GGA-PBEsol gives the ZrIn2Cl6(001) surface [C2/m] (22.9 Å thick film) a mean distance to the closest neighbouring atom of 2.593 Å and a smallest interatomic separation of 2.445 Å.
r²SCAN gives the Bi3Sb2Te2(100) surface [C2/m] (14.4 Å thick film) a mean distance to the closest neighbouring atom of 3.009 Å, a film thickness t from the outermost nuclear positions of 12.41 Å and a smallest interatomic separation of 2.918 Å.